{"formula": "NbTa2C2", "sg": "R-3m", "xc": "DFT (PBEsol)", "C33 [GPa]": 508.6, "C44 [GPa]": 165.5, "isotropic Poisson ratio (VRH)": 0.245, "aggregate compressional wave velocity VP [km s⁻¹]": 6.358, "vt (polycrystal) [km s⁻¹]": 3.693, "ΘD (elastic) [K]": 524.5}
{"formula": "ZnCuAuTa", "sg": "F-43m, No. 216", "xc": "HSEsol", "cell volume per atom [A^3/atom]": 15.0}
{"formula": "HgNb3", "sg": "Pm-3n, No. 223", "xc": "DFT (PBEsol)", "lowest optical phonon frequency at Γ (imaginary shown as negative) [1/cm]": 74.33}
{"formula": "NiFeSi8", "sg": "Cmmm, No. 65", "xc": "DFT (r2SCAN)", "theoretical Eg [eV]": 0.00}
{"formula": "GaSc2S", "sg": "C2/m, No. 12", "xc": "DFT (r2SCAN)", "mean density of states in a window of roughly ±0.4 eV centred on EF [states/eV per atom]": 0.379, "maximum zone-centre phonon frequency ω_max of the modelled cell [1/cm]": 331.2}
{"formula": "BiCu2Ag", "sg": "Pmmn, No. 59", "xc": "hybrid DFT (HSE06)", "cell volume per atom [A^3/atom]": 18.1}
{"formula": "Al2Zn2O5", "sg": "Ima2, No. 46", "xc": "DD-r2SCANH", "theoretical direct band gap [eV]": 5.349}
{"formula": "Cu2CaSe2", "sg": "P-3m1, No. 164", "xc": "r2SCAN+SOC", "electron effective mass m* [m₀]": 0.14}
{"formula": "Ir2NbTaLa", "sg": "F222, No. 22", "xc": "DFT (PBEsol)", "mean density of states in a window of roughly ±0.4 eV centred on EF [states/eV per atom]": 0.647, "maximum zone-centre phonon frequency ω_max of the modelled cell [1/cm]": 255.9, "mixing energy relative to LaTa2Ir2 and LaNb2Ir2 in the I4/mmm structure [meV/atom]": 1.052}
{"formula": "Al2InSeS2", "sg": "C2/m, No. 12", "xc": "rVV10", "incompressibility [GPa]": 27}
{"formula": "VTaSc6O2", "sg": "Fm-3m, No. 225", "xc": "DFT (r2SCAN)", "remark": "without LO-TO splitting", "maximum zone-center phonon frequency (no LO-TO splitting) [1/cm]": 394}
{"formula": "Zn5Mg2O7", "sg": "R3m, No. 160", "xc": "DFT (PBEsol)", "ΘD (elastic) [K]": 427.8}
{"formula": "LiLa2AuO2Te2", "sg": "P-4m2", "case": "+0.75% biaxial strain in the (001) plane", "xc": "hybrid DFT (HSE06)", "cell volume per atom [A^3/atom]": 21.8}
{"formula": "SnKHI2", "sg": "P21/m, No. 11", "case": "in the unit cell of KSnFI2", "xc": "hybrid DFT (HSE06)", "theoretical direct band gap [eV]": 3.083}
{"formula": "K4TeSe", "sg": "P4/mmm, No. 123", "xc": "hybrid DFT (HSE06)", "ρ [g/cm3]": 2.399, "avg. NN distance rNN [Å]": 3.408, "unit-cell edge length a [Å]": 5.612, "c [Å]": 7.978, "mean distance between the potassium site and the 10 closest atoms [Å]": 3.763}
{"formula": "L12 Pt3Ag", "sg": "Pm-3m", "xc": "SevenNet-l3i5 (machine-learned potential)", "remark": "without LO-TO splitting", "maximum zone-center phonon frequency (no LO-TO splitting) [1/cm]": 173}